Computed values

When TaNb₃N₄ in C2/m, No. 12 is calculated with PET-OMat-S (machine-learned potential) (remark: without LO-TO splitting), the highest optical phonon frequency at Γ is 600 cm^-1.
We ran PET-OMat-S (machine-learned potential) on YBi₂Pb in P4/mmm, No. 123 (remark: without LO-TO splitting) and found that its highest optical phonon frequency at Γ is 93 cm^-1.
When cubic perovskite PbSnO₃ in Pm3̄m, No. 221 (P = 9 GPa) is calculated with r2SCAN meta-GGA (remark: without LO-TO splitting), the highest optical phonon frequency at Γ is 761 cm^-1.
We ran DFT (PBE) on WSi in P6̄m2, No. 187 (remark: without LO-TO splitting) and found that its highest optical phonon frequency at Γ is 394 cm^-1.